First-principles data

r²SCAN run on As₃Ga₂In₄Sb₃ (space group No. 1), neutral vacancy on the indium sublattice (site 3 of 4), 36-atom cell finished: average displacement of first-nearest-neighbor atoms away from the defect site = -0.299 Å, largest host-atom relaxation distance = 0.347 Å
r²SCAN run on Pd14CuBi (space group Amm2), neutral Cu-on-Pd antisite (site 2 of 7), 32-atom cell finished: average displacement of first-nearest-neighbor atoms away from the defect site = -0.032 Å, largest host-atom relaxation distance = 0.051 Å
r²SCAN run on B₂W₃ (space group No. 127), neutral vacancy on the tungsten sublattice (4-fold site), 30-atom cell finished: average displacement of first-nearest-neighbor atoms away from the defect site = -0.009 Å, largest host-atom relaxation distance = 0.075 Å
r²SCAN run on Cu₂LiP₂Yb (space group No. 164), neutral phosphorus antisite on the copper site, 24-atom cell finished: average displacement of first-nearest-neighbor atoms away from the defect site = -0.050 Å, largest host-atom relaxation distance = 0.226 Å
r²SCAN run on Br₂CsTl (space group No. 166), neutral cesium antisite on the thallium site, 28-atom cell finished: average displacement of first-nearest-neighbor atoms away from the defect site = 0.164 Å, largest host-atom relaxation distance = 0.178 Å
r2SCAN+D3(BJ) run on S₆TaW₂ (space group No. 8), neutral vacancy on the sulfur sublattice (site 4 of 6), 27-atom cell finished: average displacement of first-nearest-neighbor atoms away from the defect site = -0.034 Å, largest host-atom relaxation distance = 0.094 Å
r²SCAN run on AlF₅KRb (space group No. 47), neutral vacancy on the potassium sublattice, 32-atom cell finished: average displacement of first-nearest-neighbor atoms away from the defect site = 0.078 Å, largest host-atom relaxation distance = 0.188 Å
r²SCAN run on Ti2VSi2Ge (space group Cmmm), neutral V-on-Ge antisite, 36-atom cell finished: average displacement of first-nearest-neighbor atoms away from the defect site = -0.042 Å, largest host-atom relaxation distance = 0.206 Å
r²SCAN run on NbV2 (space group Fd-3m), neutral Nb-on-V antisite, 24-atom cell finished: average displacement of first-nearest-neighbor atoms away from the defect site = 0.059 Å, largest host-atom relaxation distance = 0.059 Å
r²SCAN run on CoMo₂Ti₃ (space group No. 123), neutral vacancy on the titanium sublattice (14-fold site), 24-atom cell finished: average displacement of first-nearest-neighbor atoms away from the defect site = -0.035 Å, largest host-atom relaxation distance = 0.196 Å
r²SCAN run on Fe3Co8Ga5 (space group R-3m), neutral Ga-on-Fe antisite (site 1 of 2), 48-atom cell finished: average displacement of first-nearest-neighbor atoms away from the defect site = 0.018 Å, largest host-atom relaxation distance = 0.023 Å
r²SCAN run on AlGaN₃Sc (space group No. 36), neutral vacancy on the nitrogen sublattice (next to 2 Al and 2 Ga), 24-atom cell finished: average displacement of first-nearest-neighbor atoms away from the defect site = -0.026 Å, largest host-atom relaxation distance = 0.091 Å
r2SCAN+D3(BJ) run on BrCl₂INb (space group No. 71), neutral vacancy on the iodine sublattice, 30-atom cell finished: average displacement of first-nearest-neighbor atoms away from the defect site = 0.226 Å, largest host-atom relaxation distance = 0.457 Å
r²SCAN run on NbCoAl5 (space group P4/mmm), neutral Al vacancy (11-fold site), 28-atom cell finished: average displacement of first-nearest-neighbor atoms away from the defect site = -0.044 Å, largest host-atom relaxation distance = 0.285 Å
r²SCAN run on As₅Ga₅In₂P₂ (space group No. 44), neutral phosphorus antisite on the indium site (next to 4 As), 28-atom cell finished: average displacement of first-nearest-neighbor atoms away from the defect site = -0.109 Å, largest host-atom relaxation distance = 0.355 Å
r²SCAN run on Pb₈Se₃Te₅ (space group No. 25), neutral vacancy on the selenium sublattice (site 3 of 3), 32-atom cell finished: average displacement of first-nearest-neighbor atoms away from the defect site = -0.022 Å, largest host-atom relaxation distance = 0.513 Å
r2SCAN+rVV10 run on Cl₄GeMn (space group No. 12), neutral chlorine antisite on the germanium site, 36-atom cell finished: average displacement of first-nearest-neighbor atoms away from the defect site = 0.372 Å, largest host-atom relaxation distance = 0.555 Å
HSE run on Be2Zn3Se5 (space group R3m), neutral Be-on-Zn antisite (site 2 of 3), 40-atom cell finished: average displacement of first-nearest-neighbor atoms away from the defect site = -0.165 Å, largest host-atom relaxation distance = 0.209 Å
r²SCAN run on Sn5Ge4Si (space group Cm), neutral Sn vacancy (site 5 of 5), 30-atom cell finished: average displacement of first-nearest-neighbor atoms away from the defect site = -0.375 Å, largest host-atom relaxation distance = 0.654 Å
r²SCAN run on Al₄Ba₂CuGa₃ (space group No. 115), neutral vacancy on the gallium sublattice (4-fold site), 30-atom cell finished: average displacement of first-nearest-neighbor atoms away from the defect site = -0.188 Å, largest host-atom relaxation distance = 0.320 Å
r²SCAN run on Zr3Nb2Ge3 (space group P63/mcm), neutral Ge vacancy, 32-atom cell finished: average displacement of first-nearest-neighbor atoms away from the defect site = -0.045 Å, largest host-atom relaxation distance = 0.443 Å
r²SCAN run on Ag₂Au₇In₂ (space group No. 12), neutral silver antisite on the gold site (10-fold site), 33-atom cell finished: average displacement of first-nearest-neighbor atoms away from the defect site = -0.003 Å, largest host-atom relaxation distance = 0.053 Å
r²SCAN run on AlCuMg₃PdY₃ (space group No. 143), neutral aluminum antisite on the yttrium site, 27-atom cell finished: average displacement of first-nearest-neighbor atoms away from the defect site = -0.134 Å, largest host-atom relaxation distance = 0.496 Å
r2SCAN+D3(BJ) run on WSnS4 (space group P-3m1), neutral Sn vacancy, 48-atom cell finished: average displacement of first-nearest-neighbor atoms away from the defect site = 0.015 Å, largest host-atom relaxation distance = 0.055 Å
GGA-PBEsol run on NbRhCo4 (space group F-43m), neutral Co-on-Rh antisite, 24-atom cell finished: average displacement of first-nearest-neighbor atoms away from the defect site = -0.014 Å, largest host-atom relaxation distance = 0.021 Å
r²SCAN run on Sc2Rh5AlB2 (space group P4/mbm), neutral Sc vacancy, 40-atom cell finished: average displacement of first-nearest-neighbor atoms away from the defect site = -0.009 Å, largest host-atom relaxation distance = 0.072 Å
r²SCAN run on AlIn₅P₄Sb₂ (space group No. 25), neutral antimony antisite on the indium site (next to 2 P and 2 Sb), 24-atom cell finished: average displacement of first-nearest-neighbor atoms away from the defect site = 0.140 Å, largest host-atom relaxation distance = 0.278 Å
r²SCAN run on Cd₄S₇TeZn₄ (space group No. 6), neutral tellurium antisite on the cadmium site (site 4 of 4), 32-atom cell finished: average displacement of first-nearest-neighbor atoms away from the defect site = 0.162 Å, largest host-atom relaxation distance = 0.379 Å
r²SCAN run on AuHfIn (space group No. 139), neutral indium antisite on the hafnium site, 30-atom cell finished: average displacement of first-nearest-neighbor atoms away from the defect site = 0.005 Å, largest host-atom relaxation distance = 0.079 Å
r²SCAN run on Cd₂S₃Se₂Zn₃ (space group No. 8), neutral vacancy on the sulfur sublattice (next to 1 Cd and 3 Zn), 30-atom cell finished: average displacement of first-nearest-neighbor atoms away from the defect site = 0.018 Å, largest host-atom relaxation distance = 0.777 Å
r²SCAN run on Mg₉Sr₃Zn₂ (space group No. 71), neutral magnesium antisite on the zinc site, 42-atom cell finished: average displacement of first-nearest-neighbor atoms away from the defect site = 0.102 Å, largest host-atom relaxation distance = 0.111 Å
GGA-PBEsol run on CoZnSnO4 (space group Imma), neutral Co-on-Zn antisite, 28-atom cell finished: average displacement of first-nearest-neighbor atoms away from the defect site = -0.027 Å, largest host-atom relaxation distance = 0.108 Å